Calculated properties

r2SCAN meta-GGA run on La2W2O9 (P-1), Gd substituting for La (site 1 of 2), 1 in 4 (remark: doubtful: it includes the strain energy of another functional's geometry) finished: energy of substitution = 0.85 eV
HSE06 hybrid DFT run on AlMn2 (I4/mmm), magnesium substitutional on manganese, 1 in 18 finished: energy of substitution = -0.07 eV